First-principles data

Task: estimate the r²SCAN+rVV10 result for La5Bi4Se (space group Immm).
Answer: shear modulus 32.1 GPa, tensile modulus 81.0 GPa, Poisson's ratio σ 0.26, ρ 7.70 g/cm³, bulk modulus 56.4 GPa and A^U 1.7